With GGA-PBEsol, we obtain for the band of the antisymmetric Si-N stretch of NH bonded to two Si (one mode per cell) at the reacting site before the step N-H* + HfCl4 → N-HfCl3* + HCl on β-Si3N4(0001) with 6.0 NH2/nm² and 6.0 NH/nm² (cell area 1.5 nm²) (remark: such values missed their lab check in r2SCAN+rVV10; less sure, as it couples to atoms that were held) a harmonic wavenumber of 933 cm^-1.